transition-state theory on r²SCAN+rVV10 predicts that the reaction C2H5S* + H2 → EtSH + H* at a full inhibitor layer of ethanethiol (bound by EtSH → C2H5S* + ½ H2; 6.1 per nm²) on bare W(110) (1.48 nm² cell, gas at 10 Pa) (remark: this method missed its lab check on layers' densities and losses; a higher saddle may lie on the way; an unconfirmed saddle; the saddle covers only an earlier part of the step) has a log10 of the prefactor of the reaction from the adsorbed state in s⁻¹ (250 °C) of 8.8, a log10 of the rate constant of the reaction from the adsorbed state in s⁻¹ (250 °C) of 2.1 and a log10 of the reaction probability per collision (250 °C) of -12.5.